Calculated properties

rev-vdW-DF2//r2SCAN+rVV10 predicts that the etch step *ReBr2 + *Br → ReBr3(g) (the Re is an adatom, and takes Br from the terrace) on Re(0001) with 1.0 Br per nm² on its terrace (1.05 nm² cell) (remark: not checked against measurements; the open-shell product is less sure) has an overall barrier (largest rise from any state to a later one, desorption included) of 6.85 eV. r2SCAN gives an O atom (bonded to 2 Ga and 1 Zn; 3.51 Å from the defect) at an O vacancy (charge 0; the missing O was bonded to 2 Ga and 2 Zn; nearest metals Ga at 1.2 Å, Zn at 1.8 Å, Zn at 1.9 Å, Ga at 2.6 Å and Ga at 2.9 Å) in low-density a-InGaZnO₄ (ρ = 5.53 g/cm³) (remark: such values missed their lab check; a learned potential made the glass) a quadrupole coupling C_Q of ¹⁷O of 4.90 MHz and a field-gradient asymmetry η of 0.56. TASK on r2SCAN geometries predicts that bulk Si (Fd-3m) containing B_Si defects at a site fraction of 0.463% (2.3×10²⁰ cm⁻³) (periodic array of neutral dopants, at the undoped r2SCAN lattice, no spin-orbit coupling) (remark: not checked against measurements) has a number of free holes per dopant of 1. r2SCAN predicts that an O vacancy near the interface of orthorhombic Hf₀.₅Zr₀.₅O₂(100) on amorphous SiO₂ (5.7 Å into the amorphous SiO2 from interface 1, at a site bonded to 2 Si, Fermi level at the VBM of orthorhombic Hf0.5Zr0.5O2, against O2 molecules) (remark: one site in one model; not checked against measurements) has a formation energy (charge 0) of 5.62 eV. ωB97M-V//ωB97X-D3(BJ) predicts that formation of the O⁺ fragment ion from gaseous SeOF₃⁺ by neutral loss of SeF₃ (remark: not checked against measurements) has a dissociation energy at 0 K of 6.07 eV. PBEsol on rescaled r2SCAN geometries gives a free-standing 0.68 nm thick (110) film of WSi₂ (I4/mmm) (3 atomic layers, with 5.6 Cl atoms/nm² adsorbed in an ordered layer on the top face) a largest atomic magnetic moment of 0.16 μB, a lowest atomic magnetic moment (negative if opposed to the largest) of 0.00 μB and a net sum of the atomic magnetic moments (per 10-atom cell) of 0.28 μB. r2SCAN+rVV10 gives a C atom (bonded to 3 H and C; one of 3 alike) of intact adsorbed AlEt3 on clean TiN(100) (coverage 0.86 per nm²) a bond length C-H of 1.09 Å, a bond length C-C of 1.54 Å and a height above the adsorbate-free surface's top heavy atom of 3.3 Å. rev-vdW-DF2 gives the process 2 ZnCl₂(cr) → Zn₂Cl₄(g) (framework structure, space group Pna21, 4 formula units per primitive cell) (remark: this method missed its lab check on differences between like compounds; probably too high, as the crystal has no thermal expansion or disorder) a sublimation entropy at 298 K and 1 bar of 216 J/(mol K). B2GP-PLYP-D3(BJ)//ωB97X-D3(BJ) gives gaseous CF3CHF (name: 1,2,2,2-tetrafluoroethyl radical) an adiabatic ionization energy of 9.65 eV and an adiabatic electron affinity of 1.40 eV. PBEsol ΔSCF on r2SCAN geometries gives a silicon-on-nitrogen substitution in wurtzite AlN (charge -1, atom: Si with 4 Al at 2.19 to 2.23 Å, part of the defect) (remark: such values missed their lab check; the frozen core may make Si's shifts 10 to 20% too large) a core-level Si 2p binding-energy shift (relative to Si on Al's site at charge +1) of -6.72 eV. a collision-limit estimate on PBE0-D3(BJ) gives the gas-phase reaction NbO(OtBu)3 → NbO(OtBu)2 + OtBu (remark: not checked against measurements) a log10 of an upper bound on the high-pressure rate constant in s⁻¹ (200 °C) of -28.6, a log10 of an upper bound on the high-pressure rate constant in s⁻¹ (300 °C) of -19.9 and a log10 of an upper bound on the high-pressure rate constant in s⁻¹ (400 °C) of -13.8. rev-vdW-DF2 predicts that the surface dissociation step H₂(ad) → 2 H(ad) on iridium(111) with a pre-existing zinc coverage of 15.5 atoms per nm² (1.03 nm² cell) (remark: this method missed its lab check on clean surfaces' barriers; only an estimate, as no saddle converged; the clean surface's value is doubtful; it binds differently on the clean surface) has an energy of the transition state less that on the clean surface, both relative to the gas of 1.42 eV. r2SCAN predicts that slip by 1/2[1-10] on (111) in GaP (F4̄3m) (in the shuffle set, under 2% compressive biaxial strain in the plane) (remark: not checked against measurements) has a unstable stacking fault energy (relaxed only along the normal) of 1545 mJ/m², a fraction of the slip at the energy's maximum (relaxed only along the normal) of 0.5 and a greatest restoring stress (relaxed only along the normal) of 13.71 GPa. rev-vdW-DF2 gives OH on Se's site in free-standing monolayer PdSe2 (pentagonal) (remark: not checked against measurements) a formation energy when neutral (from O2 gas, H2 gas and solid Se) of -0.50 eV. RPBE on r2SCAN+rVV10 geometries predicts that single Re atom on freestanding monolayer 1H-WSe₂ with a V_W defect (remark: the same calculation in r2SCAN+rVV10 missed its lab check) has an energy relative to an adatom on the pristine sheet (at its deepest site) of -10.55 eV. BEEF-vdW on rescaled rev-vdW-DF2 geometries gives W(100) with one W atom 1.5 Å below the surface replaced by B (B relaxes off the site) (remark: the same calculation in rev-vdW-DF2 missed its lab check on pure metals) a substitution energy (B taken from gaseous BH3 minus 3/2 H2, W returned to solid W) of -0.28 eV and a segregation energy (from the like site 4.6 Å deep, negative if this site is favored) of -2.46 eV. rev-vdW-DF2 gives SiI₃OC(CH₃)(CHC(CH₃)(O))(ads) → SiI₂OC(CH₃)(CHC(CH₃)(O))(ads) + I(ads) on CoSi₂(111) (Si-terminated) (remark: not checked against measurements; a lower, chelated state may have been missed) a reaction energy (each species adsorbed separately) of -1.63 eV. rev-vdW-DF2//r2SCAN+rVV10 predicts that the reaction MoF5* + H2 → MoHF4* + HF on amorphous Ta₂O₅ with 4.7 OH/nm², functionalized by O-H* + MoF₆ → O-MoF₅* + HF (1.27 nm² cell) (remark: not checked against measurements; one patch of a glass that a learned potential made; the gaseous product is hardly bound there; the precursor's own reaction is doubtful; the slab has a lower form) has a reaction energy (from the separated reactants to the adsorbed products) of 1.10 eV. HSE06 (partly with r2SCAN force constants) + T-matrix and Boltzmann transport gives a hydrogen-on-arsenic substitution in B3 AlAs (charge +2, H relaxed off the site, no free-carrier scattering, 1e20 defects/cm³) (remark: the same calculation in r2SCAN missed its lab check on dopants that give free carriers; the defect's scattering is probably a little low) a lattice thermal conductivity at 300 K (free paths limited by boundaries to 20 nm) of 5.74 W/(m K), a lattice thermal conductivity at 300 K (free paths limited by boundaries to 100 nm) of 10.2 W/(m K) and a lattice thermal conductivity at 300 K (free paths limited by boundaries to 1000 nm) of 16.3 W/(m K). RPBE//rev-vdW-DF2 predicts that the reaction MoH2Cp2* → MoHCp2* + H* on Mo/N-terminated β-Mo2N(001) (remark: it probably has a faster way to split) has an activation barrier from the adsorbed reactant of 0.52 eV and an energy of the transition state relative to the gas-phase reactant of -0.79 eV. LAK with a full core hole on r2SCAN geometries gives a hydroxyl's O at interstitial H (charge +1) in amorphous In-Ga-Zn oxide (In:Ga:Zn = 2:2:1) (remark: such values missed their lab check; a learned potential made the glass; some sites include a lasting rearrangement of the glass) a shift of the onset of the O K-edge absorption (relative to the same atom without the defect, mean over 16 sites) of 1.88 eV, a shift of the onset of the O K-edge absorption (relative to the same atom without the defect, lowest of 16 sites) of 1.08 eV, a shift of the onset of the O K-edge absorption (relative to the same atom without the defect, highest of 16 sites) of 2.72 eV, a scatter (1σ) of the shift of the onset of the O K-edge absorption (over 16 sites) of 0.44 eV, a shift of the onset of the O K-edge absorption (relative to the same atom without the defect, mean over the 3 sites where it's bonded to 1 Ga and 1 Zn) of 1.95 eV and a shift of the onset of the O K-edge absorption (relative to the same atom without the defect, mean over the 3 sites where it's bonded to 1 In and 1 Ga) of 1.33 eV. rev-vdW-DF2//r2SCAN+rVV10 predicts that the reaction ZrH2* + F* + H2(g) → ZrH3* + HF(g) at a top Zr atom (originally bonded to 6 F) on β-ZrF4(100) (1.54 nm² cell) (remark: not checked against measurements) has a reaction energy of the ligand's uptake of 2.16 eV. ωB97X-D3(BJ) gives the reactant complex of the gas-phase oxidative addition Rh(EtCp)(CO) + NH3 → RhH(EtCp)(NH2)(CO) (singlet) a N-H distance (bond that the reaction breaks) of 1.01 Å, a N-H Mayer bond order (bond that the reaction breaks) of 0.97, a Rh-N distance (bond that the reaction forms) of 2.15 Å, a Rh-N Mayer bond order (bond that the reaction forms) of 0.41, a Rh-H distance (bond that the reaction forms) of 2.68 Å and a Rh-H Mayer bond order (bond that the reaction forms) of 0.00. r2SCAN+rVV10 gives a slab model of the monoclinic Hf₀.₅Zr₀.₅O₂ (001) surface (P21/c, free-standing, 6 cation layers) (Hf and Zr in alternate planes, with 1 NH3 taken up on each face per 27 Å² cell) (remark: not checked against measurements; sensitive to the arrangement of H) a mean bond length in cation layer 1 (counted from the face with the higher vacuum level) of 2.130 Å, a mean bond length in cation layer 2 (counted from the face with the higher vacuum level) of 2.131 Å, a mean bond length in cation layer 3 (counted from the face with the higher vacuum level) of 2.134 Å, a mean bond length in cation layer 4 (counted from the face with the higher vacuum level) of 2.134 Å, a mean bond length in cation layer 5 (counted from the face with the higher vacuum level) of 2.131 Å and a mean bond length in cation layer 6 (counted from the face with the higher vacuum level) of 2.130 Å.